First-principles data

We ran r2SCAN on wurtz-kesterite copper zinc silicon sulfide (+2.4% isotropic strain within the (100) plane) (remark: without LO-TO splitting) and found that its highest zone-center phonon frequency is 495 cm⁻¹. When Mo2AlNi (Cmmm) is calculated with r2SCAN, the volume is 14.0 Å³ per atom.